[DFT (PBE)] TaHf2Y [Pmm2], biaxial ε∥ = -0.8%, (001) plane: D(E) averaged from about 0.2 eV below to about 0.2 eV above EF = 0.987 states/eV per atom, elastic strain energy = 1.709 meV atom⁻¹, mean in-plane stress σ∥ (positive = tensile) = -1.448 GPa
[MACE-MPA-0+D3(BJ) (machine-learned potential)] In4Sb3P [P-43m], +1.5% uniaxial strain along [110], other dimensions held: elastic strain energy = 1.729 meV atom⁻¹, uniaxial stress (tension positive) = 1.127 GPa
[PET-OMat-S (machine-learned potential)] GaIn3Te2Se2 [F222], biaxial ε∥ = +1%, (100) plane: V/N = 31.0 Å³/atom
[DFT (PBEsol)] silicon carbide (SiC) [P3m1], biaxial ε∥ = +1.5%, (0001) plane: theoretical smallest direct gap = 2.751 eV [lab value: unstrained SiC (cubic, F-43m): smallest direct gap 6.0 eV (300 K)]
[DFT (PBE)] Cu2ZrP2 [P-3m1]: D(E) averaged from about 0.2 eV below to about 0.2 eV above EF = 0.142 states/eV per atom
[PBE+D3(BJ)] TiZrS4 [P-3m1]: formation enthalpy = -1.53 eV/atom
[PBE+D3(BJ)] CdHgSTe [P3m1]: min. optical phonon freq. at Γ (imag. as negative) = 18.27 1/cm
[hybrid DFT (HSE06)] TiSi2O6 [C222]: theoretical E_gap = 6.02 eV
[PET-MAD-S 1.6 (machine-learned potential)] ZrMo2N3 [P-3m1], biaxial ε∥ = -1%, (0001) plane: V/N = 10.5 Å³/atom
[PBE0] lithium chloride (LiCl) [I4/mmm]: theoretical smallest direct gap = 8.081 eV [lab value: LiCl (rock salt, Fm-3m): band gap 9.4 eV (mostly low-temperature values)]
[DFT (PBEsol)] gallium antimonide (GaSb): lattice parameter along the a axis = 6.116 Å, ρ_calc = 5.559 g/cm^3, average distance from each atom to its closest neighbor = 2.648 Å [lab value: a = 6.095 Å (diamond-like), density 5.6 g/cm³ (zincblende, 300 K)]
[PET-MAD-S 1.6 (machine-learned potential)] rocksalt zirconium nitride, biaxial ε∥ = +1.5%, (001) plane: elastic strain energy = 8.616 meV atom⁻¹, mean in-plane stress σ∥ (positive = tensile) = 7.263 GPa
[DFT (PBE)] hexagonal La2O3 [P-3m1] (remark: doubtful: it includes the strain energy of another functional's geometry): formation enthalpy = -3.45 eV/atom [lab value: formation enthalpy -1793.7 kJ/mol (A-type hexagonal)]
[LAK] MoHfEuKO6 [F-43m]: net spin moment = 0.80 μ_B/atom
[HSE06@PBE] BiSbSeTe2, two-dimensional crystal (remark: doubtful): valence band maximum below the vacuum level = 5.50 eV
[WC] Co4Pd3Ni [Amm2] (remark: doubtful: it includes the strain energy of another functional's geometry): formation enthalpy = 0.08 eV/atom
[DFT (PBE)] MgAgAs-type hafnium nickel tin, uniaxial [111] strain of -1.5%: min. optical phonon freq. at Γ (imag. as negative) = 166.3 1/cm
[DFT (PBE)] LaScGeI2, sheet, on the lattice of LaYGeI2: hole eff. mass (directional harmonic avg.) = 0.443 m_0
[DFT (r2SCAN)] Li5PS4Cl2 [Amm2], biaxial ε∥ = +0.5%, (001) plane (remark: doubtful): unit cell dimension c = 5.920 Å
[DFT (PBEsol)] V2CSi [R-3m], biaxial ε∥ = +0.75%, (0001) plane: strain perpendicular to the (0001) plane = -0.579 %
[PBE+U] Co8InO13 [R-3]: highest spin magnetic moment among all atomic sites = 2.880 μB
[WC+SOC] B2 nickel monoaluminide [Pm-3m] (remark: doubtful): average electron speed at the Fermi level = 7.133 10⁵ m/s
[PBE+D3] Se3As2S11 [P-1] (remark: doubtful: it includes the strain energy of another functional's geometry): formation enthalpy = 0.19 eV/atom
[rev-vdW-DF2] PbSiAs2 [R3m] (remark: doubtful: the cell is unstable against strain in DFT): single-crystal elastic constant C11 = 54.90 GPa, single-crystal elastic constant C12 = 13.22 GPa, single-crystal elastic constant C13 = 5.24 GPa, single-crystal elastic constant C33 = 31.40 GPa, single-crystal elastic constant C44 = -6.36 GPa
[DFT (PBEsol)] InKS2 [R-3m], biaxial ε∥ = -0.75%, (0001) plane: strain perpendicular to the (0001) plane = 0.514 %
[GW (G0W0 from PBE)] germanane (germanium monohydride) [P-3m1], same cell size and shape as SiH: theoretical smallest direct gap = 2.803 eV
[SevenNet-0 (machine-learned potential)] NbTa2VO8 [Cmm2], biaxial ε∥ = -1%, (001) plane: elastic strain energy = 1.907 meV atom⁻¹, mean in-plane stress σ∥ (positive = tensile) = -2.553 GPa
[DFT (PBEsol)] Sn3HfO8 [Cmmm], external pressure of 1.5 GPa: electron band mass = 0.20 m_0
[DFT (PBEsol)] AlGa2Sb3 [I-4m2], biaxial ε∥ = -3%, (001) plane: elastic strain energy = 14.68 meV atom⁻¹, mean in-plane stress σ∥ (positive = tensile) = -2.778 GPa
[PET-OMat-S (machine-learned potential)] Al7N2P3As2 [Imm2]: formation enthalpy = -0.59 eV/atom
[WC] vanadium carbide (VC) [P-6m2], biaxial ε∥ = -2%, (0001) plane: min. optical phonon freq. at Γ (imag. as negative) = 510.3 1/cm
[DFT (LDA)] HfWS3Te [P3m1], same cell size and shape as WMoS3Te: theoretical E_gap = 0.00 eV